At the r2SCAN meta-GGA level, La4C2Br5 in Immm (r2SCAN-optimized geometry with lattice parameters a < b < c) (remark: without dispersion, so weakly bound layers or chains may lie too far apart) shows a ballistic conductance per area (across the (001) plane) of 0.0117 ×10¹⁵ S/m², a ballistic conductance per area (across the (100) plane) of 0.194 ×10¹⁵ S/m², a ballistic conductance per area (across the (010) plane) of 0.0536 ×10¹⁵ S/m², a ballistic conductance per area (across the (110) plane) of 0.175 ×10¹⁵ S/m², a ballistic conductance per area (across the (101) plane) of 0.190 ×10¹⁵ S/m² and a ballistic conductance per area (across the (011) plane) of 0.0490 ×10¹⁵ S/m².

According to HSE06-D3//r2SCAN+rVV10, SiCl4 adsorbed on a free monolayer of h-BN (coverage 0.74 per nm², intact) (remark: not checked against measurements) has an adsorption energy (negative if bound) of -0.44 eV.